Relaxed structures from a DFT study of interstitial N at the threading mixed (a+c) dislocation in AlN (P63mc)

They can include metastable forms and reference structures, such as a clean host or a free molecule. Learned potentials proposed many of the starting structures, and made any amorphous part.

The defect in the dipole's cell (Al336N337, charge -2, net moment 1 μB), relaxed in r2SCAN:
673
Lattice="18.421 -18.8895 1.8583 18.7425 18.8895 -2.6399 0 0 9.9566" pbc="T T T"
N 22.897 11.652 -1.529
N 16.698 11.776 -1.457
Al 27.482 7.232 -1.384
N 19.833 11.704 -1.407
Al 25.934 9.847 -1.252
N 21.588 14.376 -1.255
Al 13.478 9.977 -1.198
N 18.53 14.432 -1.206
N 15.382 14.591 -1.202
Al 24.436 7.196 -1.07
Al 26.075 4.558 -1.038
Al 15.101 7.226 -1.019
Al 22.874 9.867 -0.987
Al 24.462 12.516 -1.001
Al 18.251 7.23 -0.891
Al 21.365 7.203 -0.909
Al 19.781 9.903 -0.884
Al 16.639 9.95 -0.95
Al 15.128 12.729 -0.92
N 20.428 17.109 -0.942
N 17.369 17.199 -0.912
Al 27.904 1.989 -0.824
Al 16.828 4.529 -0.81
Al 19.954 4.526 -0.778
Al 23.039 4.513 -0.847
Al 18.301 12.622 -0.768
Al 21.408 12.572 -0.803
Al 31.366 1.22 -0.71
Al 24.843 1.835 -0.696
Al 34.489 1.04 -0.642
Al 18.672 1.829 -0.591
Al 21.76 1.821 -0.619
Al 29.579 -0.583 -0.546
Al 20.109 15.296 -0.54
Al 17.044 15.38 -0.538
Al 26.64 -0.832 -0.448
N 31.919 4.72 -0.232
Al 18.948 18.033 -0.229
Al 28.487 -3.534 -0.054
Al 9.442 0.455 -0.068
Al 33.418 3.709 -0.073
N 7.09 4.402 -0.021
Al 6.556 0.777 0.063
Al 3.5 0.871 0.079
Al 13.171 -3.679 0.242
N 8.819 7.071 0.274
Al 30.251 -6.167 0.372
Al 5.426 3.533 0.391
N 28.998 4.63 0.376
N 10.371 9.86 0.392
N 10.372 4.261 0.466
N 27.445 7.237 0.498
N 8.721 -4.674 0.65
Al 8.618 3.43 0.596
N 11.959 7.108 0.622
N 25.899 9.872 0.633
Al 11.76 -6.377 0.724
Al 30.589 3.837 0.744
Al 7.181 6.194 0.685
N 13.51 9.957 0.722
N 7.171 -7.284 0.809
N 26.062 4.543 0.843
N 24.418 7.201 0.817
N 13.673 4.414 0.949
Al 29.028 6.379 0.93
N 15.12 7.204 0.895
N 22.853 9.883 0.905
N 24.418 12.554 0.887
Al 10.248 -9.027 0.996
Al 10.273 -3.882 1.016
N 23.045 4.503 1.047
Al 10.358 6.121 1.017
N 18.265 7.218 1.013
N 21.365 7.2 0.988
N 16.659 9.938 0.959
N 19.779 9.908 1.017
N 15.164 12.715 0.99
N 32.748 -1.492 1.103
N 27.924 1.932 1.069
N 16.848 4.505 1.099
N 19.97 4.511 1.123
Al 11.928 8.977 1.146
Al 27.473 8.991 1.064
N 18.295 12.635 1.139
N 21.382 12.596 1.095
Al 8.741 -6.423 1.22
N 5.836 -4.583 1.186
N 31.383 1.43 1.192
N 24.857 1.814 1.203
N 29.571 -0.589 1.322
N 34.515 1.116 1.261
N 12.497 1.615 1.323
N 15.598 1.77 1.305
N 18.69 1.809 1.311
N 21.777 1.804 1.281
Al 25.99 6.327 1.323
Al 13.499 11.819 1.293
N 26.649 -0.857 1.45
Al 27.647 3.723 1.398
Al 13.551 6.268 1.396
Al 15.061 9.044 1.439
Al 24.409 8.973 1.386
N 20.086 15.334 1.359
N 17.072 15.413 1.359
N 7.805 -1.974 1.51
N 20.502 -0.901 1.512
N 23.579 -0.902 1.481
Al 12.155 3.446 1.528
Al 22.93 6.3 1.548
Al 32.448 -3.272 1.583
N 4.749 -1.837 1.624
N 11.317 -1.331 1.636
N 14.343 -0.989 1.634
N 17.423 -0.91 1.559
Al 24.623 3.622 1.635
Al 16.706 6.329 1.586
Al 19.834 6.318 1.631
Al 18.212 9.026 1.583
Al 21.329 8.99 1.563
Al 22.913 11.646 1.559
Al 16.683 11.74 1.61
N 22.323 -14.392 1.713
N 19.215 -14.327 1.738
Al 7.391 -3.754 1.746
N 19.214 -3.606 1.739
N 22.293 -3.616 1.699
N 25.389 -3.601 1.73
Al 34.366 -0.7 1.677
Al 15.316 3.593 1.706
Al 21.548 3.613 1.743
Al 19.828 11.692 1.671
N 18.927 18.08 1.668
Al 31.336 -0.476 1.767
N 9.415 0.486 1.794
Al 26.467 0.977 1.839
Al 18.445 3.623 1.765
N 33.399 3.803 1.8
Al 21.578 14.355 1.832
Al 15.5 14.483 1.818
N 16.16 -14.256 1.904
N 24.066 -11.751 1.914
N 20.925 -11.686 1.87
N 22.527 -9.028 1.913
N 20.911 -6.315 1.855
N 24.021 -6.332 1.867
N 16.157 -3.626 1.862
N 28.519 -3.516 1.862
Al 23.364 0.914 1.913
Al 29.528 1.307 1.868
Al 18.526 14.412 1.883
Al 18.84 -17.96 1.971
N 17.833 -11.636 1.984
N 25.664 -9.056 2.011
N 19.417 -8.988 1.955
N 17.827 -6.299 1.958
N 27.156 -6.3 1.993
Al 4.412 -3.646 2.004
N 6.567 0.817 1.953
Al 14.122 0.842 2.005
N 3.523 0.901 1.978
Al 17.188 0.907 1.981
Al 20.272 0.912 1.958
Al 33.029 2.028 2.043
N 16.338 -8.966 2.141
N 13.145 -3.754 2.108
Al 25.172 -1.773 2.142
Al 28.276 -1.667 2.125
Al 20.406 17.085 2.14
Al 20.729 -15.294 2.225
N 14.768 -6.335 2.193
Al 19.001 -1.795 2.194
Al 22.08 -1.799 2.154
Al 11.173 0.525 2.177
Al 17.354 17.169 2.187
Al 17.666 -15.24 2.313
N 14.776 -11.584 2.27
N 30.318 -6.227 2.305
Al 15.936 -1.816 2.279
Al 9.489 -1.485 2.341
Al 6.356 -1.019 2.293
N 5.451 3.568 2.298
Al 22.462 -12.623 2.42
Al 17.721 -4.5 2.448
Al 20.78 -4.506 2.355
Al 23.874 -4.508 2.351
Al 27 -4.455 2.438
Al 12.894 -1.966 2.4
Al 3.266 -0.92 2.36
Al 19.366 -12.577 2.459
Al 20.966 -9.905 2.504
Al 24.081 -9.945 2.529
N 13.261 -8.968 2.468
Al 19.385 -7.198 2.516
Al 22.476 -7.22 2.465
Al 25.604 -7.22 2.535
N 8.636 3.436 2.488
N 30.445 3.697 2.527
Al 17.889 -9.876 2.626
N 11.71 -6.342 2.602
N 7.206 6.211 2.593
Al 16.311 -12.53 2.661
N 11.724 -11.596 2.697
Al 27.218 -9.975 2.706
Al 16.334 -7.196 2.699
Al 14.709 -4.548 2.659
Al 30.146 -4.367 2.69
Al 8.194 1.595 2.653
Al 5.114 1.741 2.666
Al 2.035 1.81 2.679
Al 28.74 -7.173 2.751
N 10.148 -3.661 2.786
N 28.967 6.333 2.812
Al 14.837 -9.845 2.9
N 10.2 -8.999 2.877
Al 31.964 4.619 2.852
N 10.411 6.117 2.94
N 27.425 8.964 2.947
Al 13.29 -7.209 3.025
Al 7.091 4.368 3.042
Al 13.305 -12.466 3.08
N 8.688 -6.367 3.099
Al 11.703 -4.557 3.116
N 11.962 8.954 3.063
N 25.933 6.295 3.21
N 13.536 11.799 3.206
Al 11.783 -9.861 3.29
N 27.543 3.647 3.267
N 13.581 6.246 3.307
Al 8.79 7.071 3.335
N 24.371 8.957 3.275
N 12.138 3.451 3.421
N 22.889 6.278 3.443
N 15.086 9.03 3.351
N 22.896 11.652 3.45
Al 10.26 -7.257 3.469
N 32.564 -3.187 3.465
N 34.393 -0.622 3.542
N 24.555 3.583 3.528
Al 10.409 4.294 3.549
Al 29.138 4.566 3.509
N 16.705 6.31 3.492
N 19.812 6.3 3.532
N 18.216 9.018 3.487
N 21.311 8.984 3.46
Al 10.347 9.883 3.452
N 16.71 11.743 3.521
N 7.296 -3.668 3.611
N 31.364 -0.446 3.614
N 15.296 3.568 3.613
N 21.499 3.582 3.643
Al 27.499 7.207 3.594
N 19.833 11.706 3.571
N 26.399 0.928 3.743
N 29.463 1.23 3.732
N 18.412 3.596 3.67
Al 11.94 7.131 3.682
Al 25.94 9.838 3.726
N 21.578 14.378 3.727
N 15.4 14.464 3.692
Al 8.842 -4.634 3.767
N 23.307 0.875 3.814
Al 13.48 9.97 3.784
N 18.497 14.441 3.785
N 18.867 -17.923 3.875
Al 7.221 -7.271 3.907
N 4.356 -3.599 3.895
N 14.096 0.805 3.9
N 17.152 0.872 3.88
N 20.225 0.878 3.859
N 33.038 2.079 3.915
Al 26.089 4.553 3.942
Al 24.443 7.194 3.909
N 25.139 -1.812 4.044
N 28.26 -1.716 4.025
Al 13.649 4.463 4.01
Al 15.102 7.222 3.96
Al 16.646 9.933 4.035
Al 22.876 9.867 3.991
Al 24.463 12.513 3.978
N 20.415 17.111 4.041
N 20.75 -15.263 4.127
N 18.958 -1.829 4.093
N 22.04 -1.832 4.054
Al 32.807 -1.41 4.062
N 11.155 0.553 4.052
Al 23.043 4.513 4.131
Al 18.255 7.225 4.088
Al 21.368 7.202 4.07
Al 19.781 9.903 4.095
Al 15.142 12.675 4.075
N 17.329 17.191 4.089
N 17.678 -15.196 4.206
N 15.894 -1.857 4.175
N 9.432 -1.378 4.241
N 6.305 -0.963 4.195
Al 27.88 1.982 4.198
Al 16.829 4.528 4.169
Al 19.956 4.524 4.201
Al 18.296 12.621 4.21
Al 21.407 12.573 4.178
N 22.472 -12.6 4.322
Al 5.85 -4.606 4.285
N 17.675 -4.529 4.34
N 20.745 -4.53 4.253
N 23.851 -4.535 4.254
N 26.997 -4.49 4.342
N 12.876 -2.022 4.278
N 3.226 -0.871 4.258
Al 31.34 1.344 4.254
Al 24.839 1.835 4.283
N 19.366 -12.552 4.354
N 20.956 -9.897 4.402
N 24.084 -9.943 4.435
N 19.355 -7.207 4.411
N 22.458 -7.23 4.367
N 25.599 -7.239 4.447
Al 29.648 -0.561 4.418
Al 34.513 1.063 4.386
Al 12.498 1.685 4.394
Al 15.583 1.803 4.38
Al 18.672 1.828 4.388
Al 21.76 1.82 4.359
Al 20.086 15.297 4.441
N 16.298 -12.497 4.546
N 17.866 -9.865 4.517
N 14.645 -4.584 4.542
Al 26.661 -0.828 4.528
N 8.147 1.659 4.543
Al 16.95 15.367 4.462
Al 17.377 -17.002 4.6
N 27.238 -9.988 4.62
N 16.287 -7.209 4.587
N 30.221 -4.367 4.611
Al 7.751 -2.048 4.61
Al 17.411 -0.886 4.637
Al 20.489 -0.884 4.589
Al 23.574 -0.884 4.559
N 5.081 1.788 4.565
N 2.005 1.855 4.578
N 28.758 -7.195 4.665
Al 4.718 -1.868 4.704
Al 11.287 -1.212 4.732
Al 14.331 -0.946 4.71
N 31.857 4.693 4.713
Al 18.916 18.029 4.746
Al 19.246 -14.361 4.823
Al 22.34 -14.42 4.789
N 14.795 -9.85 4.785
Al 19.207 -3.59 4.819
Al 22.285 -3.601 4.774
Al 25.391 -3.583 4.797
Al 20.937 -11.699 4.949
N 13.23 -7.236 4.909
Al 20.907 -6.304 4.933
Al 24.011 -6.318 4.94
Al 16.158 -3.602 4.948
Al 28.553 -3.512 4.912
Al 9.443 0.455 4.91
Al 33.396 3.735 4.909
Al 16.21 -14.298 5
N 13.254 -12.481 4.952
Al 24.059 -11.759 4.984
Al 19.427 -8.988 5.037
Al 22.523 -9.024 4.987
Al 17.832 -6.29 5.042
N 11.616 -4.637 4.984
Al 6.559 0.778 5.042
N 7.09 4.402 4.957
Al 17.863 -11.653 5.071
Al 25.647 -9.047 5.079
Al 27.138 -6.278 5.07
Al 3.504 0.872 5.059
N 11.734 -9.883 5.171
Al 16.361 -8.972 5.231
Al 13.171 -3.681 5.221
N 8.818 7.068 5.25
N 10.201 -7.288 5.348
Al 14.788 -6.32 5.288
Al 30.289 -6.165 5.347
Al 14.821 -11.622 5.371
Al 5.426 3.533 5.369
N 10.372 4.26 5.444
N 29.046 4.557 5.37
N 10.366 9.853 5.361
Al 32.135 -3.467 5.46
N 27.455 7.216 5.47
Al 13.302 -8.99 5.563
N 8.72 -4.678 5.628
Al 8.618 3.429 5.574
N 11.958 7.107 5.6
N 25.903 9.864 5.61
Al 11.761 -6.38 5.703
Al 7.181 6.192 5.662
N 13.506 9.956 5.703
Al 11.786 -11.638 5.806
N 7.173 -7.289 5.788
N 26.083 4.525 5.824
N 24.426 7.194 5.796
N 32.74 -1.509 5.879
Al 30.622 3.685 5.851
N 13.673 4.415 5.927
Al 29.037 6.331 5.895
N 15.119 7.205 5.874
N 16.656 9.943 5.944
N 22.856 9.88 5.883
N 24.418 12.552 5.865
Al 10.253 -9.035 5.977
Al 10.272 -3.886 5.995
N 31.223 1.84 6.037
N 23.051 4.501 6.025
Al 10.357 6.12 5.995
N 18.265 7.219 5.993
N 21.368 7.199 5.966
Al 27.477 8.974 6.037
N 19.779 9.908 5.995
N 15.138 12.714 5.989
N 27.947 1.874 6.088
N 16.849 4.506 6.077
N 19.972 4.511 6.102
Al 11.924 8.976 6.125
N 18.291 12.629 6.114
N 21.38 12.595 6.075
Al 8.742 -6.427 6.2
N 5.832 -4.584 6.165
N 24.86 1.807 6.183
N 29.658 -0.686 6.306
N 34.464 1.096 6.285
N 12.496 1.615 6.302
N 15.598 1.771 6.283
N 18.69 1.809 6.29
N 21.777 1.803 6.26
Al 26 6.313 6.3
Al 13.472 11.828 6.278
N 20.066 15.332 6.337
N 26.648 -0.867 6.424
Al 27.672 3.681 6.382
Al 13.55 6.268 6.374
Al 15.058 9.048 6.418
Al 24.413 8.968 6.363
N 17.003 15.387 6.367
N 17.362 -16.947 6.5
N 7.803 -1.976 6.489
N 17.423 -0.91 6.537
N 20.501 -0.901 6.489
N 23.578 -0.904 6.458
Al 12.155 3.446 6.507
Al 22.933 6.298 6.525
Al 21.329 8.989 6.541
Al 22.912 11.645 6.537
N 4.743 -1.838 6.604
N 11.317 -1.331 6.615
N 14.342 -0.989 6.612
Al 24.631 3.616 6.612
Al 16.706 6.33 6.565
Al 19.835 6.319 6.61
Al 18.21 9.03 6.562
Al 19.824 11.692 6.648
Al 16.67 11.758 6.589
N 18.906 18.077 6.64
N 22.323 -14.391 6.692
N 19.215 -14.324 6.718
Al 7.389 -3.756 6.725
N 19.212 -3.606 6.717
N 22.288 -3.617 6.675
N 25.376 -3.608 6.698
Al 34.236 -0.76 6.662
Al 15.316 3.593 6.684
Al 18.446 3.624 6.744
Al 21.55 3.612 6.721
N 20.924 -11.686 6.848
N 20.909 -6.316 6.833
N 24.018 -6.336 6.846
N 16.156 -3.626 6.84
N 28.465 -3.549 6.795
N 9.414 0.484 6.772
Al 26.467 0.961 6.825
Al 29.614 1.164 6.815
N 33.38 3.833 6.787
Al 18.492 14.408 6.847
Al 21.567 14.357 6.807
Al 15.329 14.538 6.777
N 16.156 -14.249 6.885
N 24.065 -11.752 6.892
N 19.415 -8.988 6.933
N 22.525 -9.029 6.89
N 17.825 -6.3 6.936
N 6.565 0.815 6.932
Al 20.272 0.912 6.936
Al 23.363 0.912 6.892
Al 18.851 -17.955 6.955
N 17.831 -11.635 6.962
N 25.66 -9.06 6.988
N 27.146 -6.311 6.98
Al 4.406 -3.646 6.983
Al 31.242 -1.39 6.98
Al 14.121 0.842 6.983
N 3.517 0.9 6.958
Al 17.188 0.907 6.959
Al 32.934 2.049 6.985
N 16.333 -8.97 7.12
N 13.144 -3.755 7.087
Al 22.078 -1.8 7.131
Al 25.165 -1.78 7.116
Al 28.25 -1.704 7.086
Al 20.391 17.084 7.111
Al 17.328 17.16 7.137
Al 20.729 -15.292 7.205
N 14.766 -6.336 7.172
N 30.307 -6.255 7.245
N 31.381 -3.287 7.224
Al 19 -1.795 7.172
Al 11.172 0.525 7.156
Al 17.665 -15.231 7.296
N 14.764 -11.594 7.252
Al 20.776 -4.507 7.333
Al 23.864 -4.511 7.328
Al 15.936 -1.817 7.257
Al 9.488 -1.486 7.319
Al 6.353 -1.02 7.271
Al 3.256 -0.921 7.339
N 5.448 3.566 7.276
Al 19.365 -12.574 7.438
Al 22.461 -12.623 7.399
N 13.256 -8.971 7.446
Al 22.473 -7.222 7.444
Al 17.72 -4.5 7.426
Al 26.969 -4.463 7.42
Al 12.894 -1.966 7.378
Al 20.965 -9.906 7.482
Al 24.079 -9.947 7.508
Al 19.384 -7.199 7.495
Al 25.597 -7.228 7.52
N 8.634 3.434 7.466
Al 16.309 -12.526 7.642
Al 17.888 -9.875 7.604
N 11.708 -6.343 7.581
Al 14.708 -4.549 7.637
Al 8.193 1.593 7.631
Al 5.11 1.739 7.644
N 30.434 3.836 7.639
N 7.204 6.206 7.571
N 11.718 -11.602 7.68
Al 27.217 -9.979 7.682
Al 16.332 -7.198 7.677
Al 28.741 -7.185 7.737
Al 30.031 -4.414 7.731
Al 2.023 1.807 7.657
N 10.146 -3.661 7.764
N 28.939 6.384 7.776
Al 14.831 -9.851 7.877
N 10.2 -9.003 7.856
Al 31.971 4.683 7.86
N 10.411 6.114 7.918
N 27.416 8.979 7.923
Al 13.286 -12.5 8.049
Al 13.288 -7.212 8.004
Al 7.089 4.365 8.02
N 11.961 8.948 8.043
N 8.688 -6.369 8.077
Al 11.702 -4.558 8.095
N 27.53 3.654 8.247
N 25.928 6.299 8.189
N 13.519 11.812 8.198
Al 11.78 -9.869 8.271
N 32.465 -3.165 8.259
N 13.582 6.245 8.285
Al 8.787 7.063 8.313
N 15.084 9.036 8.329
N 24.369 8.959 8.253
Al 10.259 -7.26 8.447
N 12.139 3.451 8.399
N 22.885 6.277 8.421
N 21.309 8.984 8.438
Al 10.339 9.861 8.434
N 24.549 3.582 8.505
Al 10.41 4.293 8.528
Al 29.075 4.645 8.477
N 16.704 6.312 8.47
N 19.809 6.302 8.51
N 18.211 9.027 8.466
N 7.293 -3.669 8.589
N 34.297 -0.688 8.569
N 15.296 3.569 8.591
N 18.411 3.597 8.648
N 21.497 3.583 8.62
Al 8.841 -4.635 8.746
N 31.327 -0.591 8.679
N 26.407 0.925 8.724
N 29.508 1.214 8.707
Al 11.941 7.128 8.661
N 20.225 0.879 8.837
N 23.307 0.877 8.793
N 18.85 -17.925 8.855
Al 7.222 -7.276 8.884
N 4.35 -3.6 8.873
N 14.096 0.806 8.878
N 17.152 0.873 8.858
N 32.99 2.058 8.878
N 22.032 -1.832 9.032
N 25.12 -1.812 9.02
N 28.215 -1.739 8.989
N 11.154 0.554 9.03
Al 13.65 4.463 8.988
N 20.745 -15.265 9.106
N 18.955 -1.828 9.071
N 17.668 -15.199 9.186
N 20.737 -4.531 9.231
N 23.828 -4.536 9.232
N 15.893 -1.856 9.153
Al 32.75 -1.583 9.181
N 9.431 -1.378 9.219
N 6.302 -0.964 9.173
N 3.217 -0.873 9.237
N 19.365 -12.553 9.332
N 22.471 -12.602 9.3
N 22.455 -7.232 9.346
Al 5.847 -4.607 9.262
N 17.673 -4.527 9.318
N 26.925 -4.491 9.328
N 12.875 -2.021 9.256
N 20.956 -9.899 9.38
N 24.082 -9.946 9.414
N 19.355 -7.207 9.39
N 25.591 -7.247 9.429
Al 12.498 1.685 9.372
Al 15.583 1.804 9.358
N 16.3 -12.491 9.527
N 17.867 -9.863 9.495
N 14.644 -4.582 9.52
N 29.929 -4.543 9.543
Al 23.564 -0.882 9.538
N 8.145 1.658 9.522
N 5.078 1.788 9.543
Al 17.348 -17.009 9.576
N 27.231 -10.004 9.597
N 28.737 -7.251 9.649
N 16.289 -7.205 9.564
Al 7.749 -2.048 9.588
Al 17.409 -0.885 9.615
Al 20.485 -0.883 9.568
N 1.998 1.852 9.556
Al 4.713 -1.869 9.68
Al 11.287 -1.211 9.71
Al 14.33 -0.945 9.688
Al 19.24 -14.364 9.801
Al 22.337 -14.422 9.767
N 14.798 -9.836 9.761
Al 19.203 -3.589 9.798
Al 22.273 -3.6 9.753
Al 25.356 -3.58 9.781
N 13.258 -12.444 9.927
Al 20.936 -11.701 9.928
N 13.231 -7.231 9.887
Al 20.906 -6.304 9.912
Al 24.008 -6.319 9.918
Al 16.157 -3.6 9.926
Al 16.205 -14.293 9.976
Al 24.058 -11.761 9.962
Al 17.866 -11.651 10.05
Al 19.428 -8.987 10.015
Al 22.523 -9.025 9.966
Al 17.833 -6.288 10.02
Al 27.141 -6.28 10.034
N 11.616 -4.634 9.962
Al 25.646 -9.052 10.057
N 11.733 -9.868 10.151
Al 16.365 -8.966 10.209
Al 14.828 -11.603 10.342
N 10.2 -7.282 10.327
Al 14.789 -6.317 10.266
Al 13.303 -8.983 10.541
Al 11.776 -11.624 10.772
N 17.348 -16.958 11.469
